Calculated properties

- C10H14Cl2N2O2Pd (P-1, No. 2): r2SCAN+rVV10 computed direct band gap 2.67 eV
- Y4Te5Se (C2/m, No. 12): r2SCAN+rVV10 interband absorption edge 1.81 eV, opaque-surface solar absorptance α_sol 68 %, visible transmittance T_vis at a film thickness of 10 nm 38 %, spectral width of the indefinite-permittivity range 0.00 eV, average interband contribution to Im(ε) in the 800–2500 nm range 0.11
- Ca2Ag3AuGa4 (P-4m2, No. 115): r2SCAN meta-GGA number of electrons in occupied 4p states per Ga atom 2.6, band center ε_4p − EF of occupied Ga states -2.74 eV
- samarium dioxycarbonate (Cmcm, No. 63): r2SCAN meta-GGA volume per atom 13 Å³/atom
- Au6AlBi (P4/mmm, No. 123): r2SCAN meta-GGA Bi quadrupolar coupling constant CQ (absolute value) 228 MHz, highest Bi NQR frequency 37.9 MHz
- RbLiTlF5 (C2/c, No. 15): r2SCAN meta-GGA electron density-of-states effective mass 0.91 m_e, electron effective density of states (Nc) at room temperature 2.2e+19 cm⁻³, spacing of the two lowest CBs 1.56 eV, effective mass of a hole (m*h) 10 m_e, valence-band density-of-states effective mass 13 m_e, effective valence band density of states (300 K) 1.2e+21 cm⁻³
- Ge2WF8 (P-1): HSE06 hybrid DFT computed direct band gap 2.32 eV
- Y3Cu3Al8 (Immm, No. 71): r2SCAN meta-GGA volume per atom 18 Å³/atom